We ran DFT (PBE) on spinel zinc gallate and found that its bulk modulus B_0 is 169 GPa. In the lab, it shows a bulk modulus of 233 GPa (spinel).
When Tl2Ag2TeS [Pmc21] is calculated with r²SCAN+rVV10, the bulk modulus B_0 is 40 GPa.
When CoSiP2O8 [C2] is calculated with r2SCAN meta-GGA, the bulk modulus B_0 is 18 GPa.
We ran DFT (PBE) on Be2BO2N [P3m1] and found that its bulk modulus B_0 is 258 GPa.
When CoZnGe [Imm2] is calculated with r2SCAN meta-GGA, the bulk modulus B_0 is 129 GPa.
When TcReO4 [P2/c] is calculated with r2SCAN meta-GGA, the bulk modulus B_0 is 274 GPa.
When Ni4Nb5As4 [I4/m] is calculated with DFT (PBE), the bulk modulus B_0 is 189 GPa.
We ran r²SCAN+rVV10 on NbAl2RbO6 [P-31m] and found that its bulk modulus B_0 is 68 GPa.